DFT results

- In-Ga-Zn oxide (amorphous, 5:1:3 metal atomic ratio), In atom (bonded to 6 O; 2.87 Å from the defect) at interstitial H (charge -1; as a hydroxyl; nearest metals Zn at 2.6 Å, In at 2.8 Å, In at 2.9 Å, In at 3.1 Å and In at 3.1 Å): HSE06 on r²SCAN geometries (remark: such values missed their lab check, which had only other elements; a learned potential made the glass; metals trap two of the electrons, and in HSE06 such forms are almost never as stable as charge +1; includes a lasting rearrangement of the glass) ¹¹⁵In nuclear quadrupole coupling constant (C_Q) -200 MHz
- InGaZnO4 (P2/m, monoclinic), Mg–Zn defect pair (Mg_{Zn}–Zn_{Ga}), Ga and Zn ordered in rows, charge 0, spin 1/2, about C1 symmetry, nucleus: O with 3 Zn at 1.98 to 1.99 Å and 1 Ga at 2.00 Å, 2.63 Å from the atom with the most spin: HSE site-projected net spin of p character (PAW sphere) 0.068 electrons
- RhAl(001)/PbTiO3(001)/RhAl(001) capacitor (P4mm film, Rh-terminated electrodes) under short-circuit boundary conditions, 17 cation planes thick, ending in TiO2, CsCl-type RhAl strained to fit the film, abrupt single-domain model, planes counted from the interface that the polarization points away from: r²SCAN+rVV10 (remark: not checked against measurements; the electrode is strained by up to 7.8%) LDOS at E_F (cation plane 1) 0.12 per eV per cation, LDOS at E_F (cation plane 2) 0.0092 per eV per cation, LDOS at E_F (cation plane 3) 0.0045 per eV per cation, LDOS at E_F (cation plane 4) 0.00023 per eV per cation, LDOS at E_F (cation plane 5) 0.00013 per eV per cation, LDOS at E_F (cation plane 6) 5.6e-06 per eV per cation
- hydroxylated α-Al2O3(0001), with 15.3 bridging OH per nm², band of the bend of CH bonded to two C and Hf (the 5th highest in wavenumber of 8 such; 2 modes per cell) at the reacting site after the step O-H* + Hf(MeCp)2Me(OMe) → O-Hf(MeCp)2(OMe)* + CH4, 1.4 nm² cell: GGA-PBEsol (remark: not checked against measurements; the product may have lower forms; rough, from few k-points) sum of the two in-plane components of the infrared intensity per cell 12 km/mol
- gaseous NiCl(OH), name: chloro(hydroxo)nickel: ωB97M-V//ωB97X-D3(BJ) cation relaxation energy (E_relaxed − E_neutral geometry) -0.05 eV, energy change on structural relaxation of the anion after vertical electron attachment -0.22 eV
- GaMe3 adsorbed on 4H-SiC(0001), with one H on each top Si atom, coverage 1.02 per nm², intact: r²SCAN+rVV10 (remark: not checked against measurements) energy of adsorption, negative when adsorption is favorable -0.35 eV
- gas-phase dissociation RuCpH(CO)⁻ → RuCp(CO) + H⁻: ωB97M-V//ωB97X-D3(BJ) (remark: not checked against measurements) energy change on dissociation at 0 K 3.62 eV
- Be-doped zinc-blende ZnO (33.3% of cations replaced), stress-free, one quasi-random Zn32Be16O48 cell: r²SCAN+rVV10 (remark: not checked against measurements) ΔE relative to wurtzite 1.8 meV per formula unit
- thermal ALD of NiSi2 on Si-terminated NiSi2(111) from Ni(CH2CHCH2)Cp, then Si3H8, doses: 10 Pa for 2 s then 100 Pa for 10 s, with 5 s purges: a mean-field microkinetic model on optB88-vdW//rev-vdW-DF2 (worse than guessing on published processes) (remark: this model missed its lab check; growth from the precursor alone may be false; the model has no sink for the precursor's carbon, so any that stays limits growth; self-limited growth) net Ni GPC at 200 °C 4.5 atoms/nm², net Si GPC at 200 °C 9.1 atoms/nm², net Ni GPC at 300 °C 7.7 atoms/nm², net Si GPC at 300 °C 15 atoms/nm², net Ni GPC at 400 °C 7.5 atoms/nm², net Si GPC at 400 °C 15 atoms/nm²
- reaction RuO(tmm)* → Ru(tmm)* + O* on Ru(10-11), tmm: trimethylenemethane: RPBE//rev-vdW-DF2 activation energy from the adsorbed reactant 0.53 eV
- the gas-phase reaction B(vinyl)Cl2 → BHCl2 + C2H2: PBE0-D3(BJ) (remark: not checked against measurements) one-step enthalpy of the transition state relative to the reactants at 298 K 247.3 kJ mol⁻¹, ΔS‡ (298 K, 1 bar), one step -6 J/(mol K)
- reactant complex of the gas-phase ligand exchange Rh(acac)(cod) + Zn(C2H5)2 → Rh(C2H5)(cod) + Zn(C2H5)(acac), singlet; acac: acetylacetonate, cod: 1,5-cyclooctadiene: ωB97X-D3(BJ) r(Zn–O) for the bond made in the reaction 3.19 Å, Mayer bond order (MBO) of the Zn–O bond created during the reaction 0.00
- hydroxylated ZrO2(-111) in the monoclinic phase, with 4.5 bridging OH/nm², reaction O-H* + Hf(NMe2)4 → O-Hf(NMe2)3* + HNMe2 (Hf(NMe2)4 = tetrakis(dimethylamido)hafnium) at a full inhibitor layer of aniline (bound by aniline + OH* → C6H6N* + H2O; 2.3 per nm²), less one molecule per cell,, 1.33 nm² cell: r²SCAN+rVV10 (remark: not checked against measurements; other bonds change too) transition-state energy relative to the separated reactants -2.07 eV, inhibitor-induced shift in transition-state energy (inhibited minus uninhibited surface, each at its best site) 0.40 eV, ΔE, separated reactants → adsorbed products -2.09 eV, net reaction energy with reactants and products at infinite separation -2.31 eV
- one phosphorus atom incorporated substitutionally on the titanium sublattice 1.3 Å beneath the C49-TiSi2(021) surface terminated by silicon, axes a < c < b, P relaxes off the site: r²SCAN+rVV10 on rescaled rev-vdW-DF2 geometries (remark: the same calculation in rev-vdW-DF2 missed its lab check on pure metals; the real surface would probably be partly covered by its own adatoms; metastable, as the impurity lies lower away from the site) substitutional impurity formation energy (μ_P set by gaseous PH3 minus 3/2 H2, μ_Ti by bulk solid Ti) 2.45 eV
- amorphous HfO2 on monolayer WSe2, O atom (bonded to 1 H at 0.96 Å and 2 Hf at 2.15 to 2.18 Å; 1.5 Å into the amorphous HfO2 from the interface) in a stack: HSE06 ΔSCF on HSE06+D3(BJ) geometries (remark: atoms' shifts narrowly missed their lab check; one small model of the interface) O 1s core-level shift with respect to the mean binding energy in the a-HfO2 interior 1.51 eV
- gas-phase dissociative electron attachment e⁻ + Si(nPr)(OMe) → Si(OMe)⁻ + nPr: ωB97M-V//ωB97X-D3(BJ) (remark: not checked against measurements) thermochemical onset at 0 K 2.67 eV